Simulation summary

Calculations on ordered Mg0.125Zn0.875O (space group Cm) with DFT-r2SCAN yield a mass per unit volume of 5.36 g/cm³, an E_hull (compound itself excluded from the hull) of 12 meV per atom and an atomisation energy per atom of 3.96 eV/atom.
Calculations on Sn3HgSbP (space group P2_1/m) with r2SCAN+rVV10 yield a magnetic moment of 0.00 μ_B/atom.
With DFT-r2SCAN, we obtain for G-type cerium disilicate (remark: the magnetic order is undecided) a maximum on-site magnetic moment of 0.95 Bohr magnetons, a magnetisation μ0M of 0.15 T and an energy gain of the FM state over the most stable alternative spin configuration of 0.0 meV per magnetic atom.
With r2SCAN, on the structure from PBE0, of the electrons alone, at long wavelengths, we obtain for CsCl-type thallium iodide an index of refraction computed with r²SCAN of 2.473 and a birefringence calculated with r²SCAN of 0.000. As measured, TlI (Pm-3m) has a refractive index of 2.72 (CsCl type, at 650 nm, approximate).
Calculations on the (102) surface of ordered Mg0.5Cd0.25Zn0.25O (space group I-42m) with DFT-r2SCAN yield a specific surface energy of 1.25 J/m².
Calculations on SrGeSe2 (space group Pmc2_1) with r2SCAN's bands fitted to HSE06's (with spin-orbit coupling) yield a band gap used in the calculation (HSE06 with spin-orbit coupling) of 1.07 eV.
Calculations on In4HgP4S (space group I-4) with DFT-r2SCAN yield an average volume per atom of 25.8 Å³ per atom.
With DFT-r2SCAN, we obtain for rhombohedral bismuth ferrite a maximum longitudinal piezoelectric stress coefficient of 5.09 C m⁻², a maximum longitudinal piezoelectric strain coefficient of 148.8 pC/N, a largest shear piezoelectric strain constant of 292.0 pC/N, a hydrostatic piezoelectric strain constant of 28.5 pC/N, a minimum principal strain per unit electric field along the polar axis of 5.7 pC/N and a max. clamped-film piezoelectric constant e31,f of 7.64 C m⁻².
Calculations on Al5Ag12Sr2 (space group R-3m) with DFT-r2SCAN yield a ΔHf of -0.18 eV/atom.
With DFT-r2SCAN, we obtain for the (031) surface of IrLi3 (space group Pnma) a specific surface energy of 0.60 J/m².
With r2SCAN+rVV10, we obtain for CdLiCsTe2 (space group I-4m2) a r2SCAN phonon thermal conductivity in the a direction at 300 K from Boltzmann transport theory of 1.49 W/(m K), a component of the lattice thermal conductivity tensor along b at 300 K (DFT-r2SCAN, BTE) of 1.49 W/(m K), a lattice thermal conductivity along [001] at 300 K obtained by solving the BTE with r2SCAN force constants of 0.94 W/(m K), a mean free path above which phonons carry half of the heat at 300 K (Boltzmann transport, r²SCAN) of 17.5 nm, a κL (avg., isotopically pure, 300 K, r2SCAN-BTE) of 1.32 W/(m K) and a 4-phonon to total scattering rate ratio for heat-carrying modes (phonon BTE, r2SCAN, 300 K) of 20.0 %.
With optB86b-vdW, we obtain for Sn5Se6 (space group R-3m) a ΔHf of -0.42 eV/atom.
With DFT-r2SCAN, we obtain for InPdEr (space group P-62m) a B0 of 100 GPa.
With DFT-r2SCAN, we obtain for the (001) surface of MnCaSb2 (space group P4/nmm) a specific surface energy of 0.77 J/m².
Calculations on RhNbSb (space group F-43m) with DFT-r2SCAN yield a ΔHf of -0.44 eV/atom.
With DFT-r2SCAN, we obtain for V4As3 (space group C2/m) a maximum on-site magnetic moment of 1.68 Bohr magnetons, a magnetisation μ0M of 0.00 T and a magnitude of the spin polarisation P at the Fermi energy of 0.00 %.
Calculations on CaSc2Te4 (space group C2/m) (temperature: 300) with Boltzmann equation in PET-MAD, on a structure that the potential relaxed and DFT didn't yield an orientationally averaged κph at T = 300 K from the BTE with MLIP force constants of 2.99 W/(m K), a lattice contribution to the thermal conductivity at 300 K, maximum over all directions (Boltzmann transport, machine-learnt potential) of 4.18 W/(m K), a LTC in the most thermally resistive direction at 300 K from the phonon Boltzmann equation with MLIP force constants of 1.75 W/(m K), a κL,max/κL,min at 300 K (MLIP, BTE) of 2.39, a Tr(κL)/3 of the isotope-pure crystal at 300 K from the phonon Boltzmann equation with an ML interatomic potential of 3.03 W/(m K) and an average phonon broadening relative to mode frequency at 300 K from the BTE with a machine-learning force field of 1.94 %.
With DFT-r2SCAN, we obtain for the (0001) surface of C14 Fe2Mo a specific surface energy of 2.74 J/m².
Calculations on CdBeSi2P4 (space group I-4) with DFT-r2SCAN yield a r2SCAN phonon thermal conductivity in the a direction at 300 K from Boltzmann transport theory of 20.57 W/(m K), a component of the lattice thermal conductivity tensor along b at 300 K (DFT-r2SCAN, BTE) of 20.57 W/(m K), a lattice thermal conductivity along [001] at 300 K obtained by solving the BTE with r2SCAN force constants of 19.59 W/(m K), a mean free path above which phonons carry half of the heat at 300 K (Boltzmann transport, r²SCAN) of 224.0 nm, a κL (avg., isotopically pure, 300 K, r2SCAN-BTE) of 21.16 W/(m K) and a 4-phonon to total scattering rate ratio for heat-carrying modes (phonon BTE, r2SCAN, 300 K) of 6.2 %.
Calculations on In2Bi (space group P63/mmc) with DFT (LDA) yield an average volume per atom of 26.9 Å³ per atom.
Calculations on Bi2ZnZr6 (space group P-62m) with isotropic Eliashberg theory in PBEsol, with spin-orbit coupling yield an isotropic Eliashberg Tc with SOC of 0.0 K.
Calculations on Ti2Ni3Li5O10 (space group P-1) with Boltzmann equation in r2SCAN+U yield a r2SCAN+U average phonon linewidth-to-frequency ratio at 300 K of 2.8 %.
Calculations on the (100) surface of Ag2InGaTe4 (space group I-4) with r2SCAN+rVV10 (remark: perhaps lowered by a distortion) yield a specific surface energy of 0.61 J/m².
With DFT-r2SCAN, we obtain for Zn2Na2O3 (space group P4_32_12) a r2SCAN phonon thermal conductivity in the a direction at 300 K from Boltzmann transport theory of 3.69 W/(m K), a component of the lattice thermal conductivity tensor along b at 300 K (DFT-r2SCAN, BTE) of 3.69 W/(m K), a lattice thermal conductivity along [001] at 300 K obtained by solving the BTE with r2SCAN force constants of 3.57 W/(m K), a mean free path above which phonons carry half of the heat at 300 K (Boltzmann transport, r²SCAN) of 34.5 nm, a κL (avg., isotopically pure, 300 K, r2SCAN-BTE) of 3.67 W/(m K) and a 4-phonon to total scattering rate ratio for heat-carrying modes (phonon BTE, r2SCAN, 300 K) of 10.0 %.
With DFT-r2SCAN, we obtain for Cu4Er3Ge4 (space group Immm) a mass per unit volume of 9.28 g/cm³, an E_hull (compound itself excluded from the hull) of -33 meV per atom and a total DOS at the Fermi energy of 0.19 per eV per atom.
Calculations on zincblende magnesium oxide with DFT-r2SCAN yield a static dielectric constant of 5.6. As measured, MgO (phase not stated) has a static permittivity of 9.6 (80 K, at 10-1000 GHz).
With r2SCAN+rVV10, we obtain for Hf2Sc3Sb3 (space group P6_3/mcm) a photon-energy span of the hyperbolic band of 0.00 eV, a metric chroma (C*) of 3, a L* of 71, an a* value of -1, a CIELAB b* of 3 and a minimum plasma energy over polarizations of 2.72 eV.
Calculations on IrLaSi3 (space group I4mm) with DFT-r2SCAN yield a B0 of 129 GPa.
With HSE06+D3, we obtain for Li2(OH)I (space group Pnma) a frequency of the highest optical mode at Γ calculated with the HSE06 hybrid functional, neglecting LO–TO splitting of 3733 1/cm, a HSE06-calculated ratio of the strongest infrared line's strength to the summed strength of all lines of 26 %, an IR intensity of the strongest mode (HSE06) of 530 km/mol per formula unit, a volume-normalised total infrared band strength at the HSE06 level of 23.19 km/mol per Å³ and a wavenumber of the most intense infrared band calculated with HSE06 of 3731 1/cm.
With r2SCAN+rVV10, harmonic, we obtain for Al2GeS (space group I-42d) (element: Al) a lowest Γ-point optical phonon frequency (r2SCAN, negative if imaginary) of 102 1/cm, a maximum Γ-point phonon frequency ω_max (r²SCAN, no non-analytic term correction) of 402 1/cm, a r2SCAN frequency of the softest cell-doubling mode (imaginary shown as negative) of 75 1/cm, a largest imaginary phonon frequency (r2SCAN, given as negative, 0 if none) of 0 1/cm, a highest phonon frequency calculated with r2SCAN of 430 1/cm and a first moment of the normalized r2SCAN phonon density of states of 247 1/cm.
Calculations on ordered Mg0.2Zn0.8Se (space group Cmc2_1) with DFT-r2SCAN yield a shear modulus G of 26 GPa and a Young's modulus of 68 GPa.
Calculations on yttrium oxyorthogermanate (space group C2/c) with DFT-r2SCAN yield a r2SCAN phonon thermal conductivity in the a direction at 300 K from Boltzmann transport theory of 3.29 W/(m K), a component of the lattice thermal conductivity tensor along b at 300 K (DFT-r2SCAN, BTE) of 3.37 W/(m K), a lattice thermal conductivity along [001] at 300 K obtained by solving the BTE with r2SCAN force constants of 3.06 W/(m K), a mean free path above which phonons carry half of the heat at 300 K (Boltzmann transport, r²SCAN) of 21.8 nm, a κL (avg., isotopically pure, 300 K, r2SCAN-BTE) of 3.24 W/(m K) and a 4-phonon to total scattering rate ratio for heat-carrying modes (phonon BTE, r2SCAN, 300 K) of 7.7 %.